Formula; Symmetry; Case; Functional; Remark; Result
the reaction SiCl2* → SiCl* + Cl* on Ni-terminated δ-Ni2Si(100) (axes b < a < c); -; -; harmonic transition-state theory on optB88-vdW//rev-vdW-DF2; the same calculation in rev-vdW-DF2 missed its lab check on barriers; "log10 of the forward rate constant in s⁻¹ (200 °C) 11.8; log10 of the forward rate constant in s⁻¹ (300 °C) 11.9; log10 of the forward rate constant in s⁻¹ (400 °C) 12.0; log10 of the backward rate constant in s⁻¹ (300 °C, per site at unit coverages) 10.2; log10 of the reaction probability per collision from the gas (300 °C) 0.0"
chlorinated monoclinic HfO2(-111), with 2.3 terminal Cl and 6.9 bridging Cl per nm²; -; reaction Cl* + SiMe3(NMe2) → NMe2* + SiMe3Cl (SiMe3(NMe2) = (dimethylamino)trimethylsilane), 1.31 nm² cell; r2SCAN+rVV10; includes the strain of a crowded layer; length of the new N-Hf bond in the product 2.03 Å
HI* + * → H* + I* on Al/Ir-terminated IrAl(110), with * a surface site; -; -; harmonic transition-state theory on RPBE//rev-vdW-DF2; the saddle is mainly another motion than the bond's breaking; "log10 of the forward rate constant in s⁻¹ (200 °C) 12.0; log10 of the forward rate constant in s⁻¹ (300 °C) 12.0; log10 of the forward rate constant in s⁻¹ (400 °C) 12.0; log10 of the backward rate constant in s⁻¹ (300 °C, per site at unit coverages) -2.9; log10 of the reaction probability per collision from the gas (300 °C) -2.4"
tetragonal Au2 Ca2 Pb1; P4/mbm, no. 127; r2SCAN structure; r2SCAN + Boltzmann transport with a constant mean free path; "this method missed its lab check; the mean Hall coefficient's sign depends on the scattering that is assumed; the bands' parts of the mean Hall coefficient nearly cancel, so unequal scattering could change even its sign"; "ordinary weak-field Hall coefficient at 295 K (negative if electron-like) (field along a) -0.813 ×10⁻¹⁰ m³/C; ordinary weak-field Hall coefficient at 295 K (negative if electron-like) (field along c) -0.699 ×10⁻¹⁰ m³/C; ordinary weak-field Hall coefficient at 295 K (negative if electron-like) (averaged over directions) -0.775 ×10⁻¹⁰ m³/C"
gas-phase reaction SnH2Me2 → SnH2Me + Me; -; -; a collision-limit estimate on CCSD(T)//PBE0-D3(BJ); not checked against measurements; "log10 of an upper bound on the high-pressure rate constant in s⁻¹ (200 °C) -13.6; log10 of an upper bound on the high-pressure rate constant in s⁻¹ (300 °C) -8.0; log10 of an upper bound on the high-pressure rate constant in s⁻¹ (400 °C) -4.1"
unsupported (001) nanosheet comprising 6 cationic layers of orthorhombic Pca21-HfO₂; -; polar axis c, 1×2 cell, with 2 × (OH⁻ added on the positive face and H⁺ added on the negative face), doped with 1 Nb for Hf and 1 N for O per 52 Å² cell, dopants in the middle layers; one-shot HSE06 on r2SCAN+rVV10 orbitals and geometries; not checked against measurements; solution energy (taking up monoclinic NbON and giving off monoclinic HfO2) 0.576 eV per Nb
HF-mediated Si–O bond scission in the SiO₂ model cluster Si(OH)₃-OSiF₃ in water; -; 3 further explicit waters, etchant at 1 mol/L, an alternative to the lowest path found, associative path; r2SCAN-D4/SMD//B3LYP-D4; this method missed its lab check; Gibbs energy barrier at 25 °C (largest rise from the reactants or any minimum reached first) 39.6 kJ/mol
N_i in a supercell of a-Al₂O₃ between TaN(001) electrode slabs with an added 4.8 O per nm²; -; in the electrode's outer plane at interface 1, 8.0×10¹³ per cm²; DFT-PBEsol; "one site in one model; another form of the defect shifts it differently; only its sign was checked against measurements"; shift of the electron barrier (positive if the effective work function rises) 0.16 eV
gas-phase dissociative ionization e⁻ + SiEt(OMe)3 → Si(OMe)3 + C2H5⁺ + 2 e⁻; -; -; PBE0-D3(BJ)//ωB97X-D3(BJ); not checked against measurements; thermochemical threshold energy at 0 K 11.94 eV
gas-phase reaction SiMe2(OMe)2 → SiMe(OMe)2 + Me; -; -; CCSD(T)//PBE0-D3(BJ); -; bond dissociation enthalpy at 298 K 398.9 kJ/mol
gas-phase dissociation Ga(MeCp)Me2 → Ga(MeCp)Me + CH3; -; -; B2GP-PLYP-D3(BJ)//ωB97X-D3(BJ); not checked against measurements; bond dissociation energy at 0 K 3.11 eV
H-covered In0.5Ga0.5P(001)-2×2; -; "band of the bend of PH bonded to Ga, In and P (the lower in wavenumber of 2 such; one mode per cell) at the reacting site before the step PH3(g) + H* → PH2* + H2(g) (at a surface P atom; with one H on each dimer), 1.3 nm² cell"; r2SCAN+rVV10; not checked against measurements; infrared intensity (per cell, field normal to the surface) 0.0 km/mol
hexagonal Mo1 P1; P6̄m2, no. 187; free-standing 1.75 nm thick (0001) film, 11 atomic layers, both faces P-terminated, 300 K, current along [11-20]; DFT-r2SCAN; not checked against measurements; "ballistic conductance per width (Fermi level shifted by -0.2 eV) 8.69 G₀/nm; ballistic conductance per width (Fermi level shifted by -0.1 eV) 9.19 G₀/nm; ballistic conductance per width (Fermi level shifted by +0.1 eV) 13.7 G₀/nm; ballistic conductance per width (Fermi level shifted by +0.2 eV) 13.6 G₀/nm"
vulcanite CuTe; -; r2SCAN structure, axes a < b < c; PBEsol + Boltzmann transport with a constant mean free path; "the same calculation in r2SCAN missed its lab check; without dispersion, so weakly bound layers or chains may lie too far apart; the lattice has imaginary phonons at 295 K in one or more functionals; so anisotropic that a polycrystal's value can lie far from the mean; numerically unsure, as it hardly conducts in one direction"; "ordinary weak-field Hall coefficient at 295 K (negative if electron-like) (field along a) -2.01 ×10⁻¹⁰ m³/C; ordinary weak-field Hall coefficient at 295 K (negative if electron-like) (field along b) -4.00 ×10⁻¹⁰ m³/C; ordinary weak-field Hall coefficient at 295 K (negative if electron-like) (field along c) 1.04 ×10⁻¹⁰ m³/C; ordinary weak-field Hall coefficient at 295 K (negative if electron-like) (averaged over directions) -1.66 ×10⁻¹⁰ m³/C"
single Mo adatom on bare W-terminated WC(0001); -; -; r2SCAN+rVV10; this method missed its lab check on barriers; hopping diffusion barrier in the easiest direction 0.409 eV
the gas-phase reaction [Hf(OEt)4]2 → 2 Hf(OEt)4; -; -; ωB97M(2)//PBE0-D3(BJ); not checked against measurements; dissociation enthalpy at 298 K 172.4 kJ/mol
As1 Ga1; F4̄3m, no. 216; ordered alloy with C on 1 of 8 Ga sites, neutral Ga7CAs8 cell of symmetry F-43m; DFT-r2SCAN; -; "mean lattice constant a (of the host's cell) 5.572 Å; volume change per C atom (from the pure host) -18.6 Å³"
zincite (ZnO); -; Sn–vacancy defect pair (Sn_Zn–Va_Zn), charge +1, spin 1/2, about C1 symmetry, nucleus: O with 3 Zn at 2.00 to 2.01 Å, with the most spin; DFT-HSE06; -; net p spin on the atom (in its PAW sphere) 0.686 electrons
anatase TiO₂; -; Br on the O site (Br_O); DFT-HSE06; "an unsure finite-size correction; the host's gap is unsure; this method missed its lab check"; "transition level above valence band (+7/+5) 1.09 eV; transition level below conduction band (+7/+5) 2.59 eV"
reaction Hf(HN(CH3)2)N* → HfN* + HN(CH3)2* on Hf/N-terminated HfN(100); -; -; RPBE//rev-vdW-DF2; the program warned about an electronic state; activation barrier from the adsorbed reactant 1.10 eV
bare Mo(110); -; "reaction Mo(C6H6)2 → C12H11Mo* + H* (by C-H scission) at a full inhibitor layer of bis(dimethylamino)dimethylsilane (bound by SiMe2(NMe2)2 → SiC6H17N2* + ½ H2; 2.0 per nm²), less one molecule per cell,, 1.54 nm² cell"; r2SCAN+rVV10; "an unconfirmed saddle; its electronic state is in doubt; the inhibitors move aside, over an unknown barrier"; "reacting C-H distance at the transition state 1.47 Å; reacting H-Mo distance at the transition state 1.81 Å; reacting C-Mo distance at the transition state 2.26 Å"
bare Ir(111) slab; -; "C atom (in C8H13Pt; bonded to H and 2 C, and to Ir of the surface; one of 2 alike) of the adsorbed product of the step Pt(MeCp)Me3 → Pt(MeCp)Me2* + Me*, coverage 0.98 per nm²"; PBEsol ΔSCF on r2SCAN+rVV10 geometries; "its lab check passed, but had no case like this; the product may have lower forms"; core-level C 1s binding energy (from the Fermi level, calibrated to one measured line) 283.81 eV
the aqueous cleavage of the Si-O bond of Si(OH)3-OH by water (helped by H3PO4); -; 3 further explicit waters, etchant at 1 mol/L, associative path; PBE0-D3(BJ)/SMD//B3LYP-D4; this method missed its lab check; "Gibbs energy barrier at 25 °C (largest rise from the reactants or any minimum reached first) 75.7 kJ/mol; log10 of the Eyring rate per bond in s⁻¹ (25 °C, 1 mol/L of etchant) -0.5"
cubic Al; Fm3̄m, no. 225; cleavage through a sheet of Pb on Al sites in the (111) plane, 3.63 Pb per nm² or 1 per 4 primitive cells of the plane, neutral cell, cut between atomic planes 2.30 Å apart, with Pb on the relaxed surface after cleaving; DFT-r2SCAN; -; work function (of the face with Pb) 3.81 eV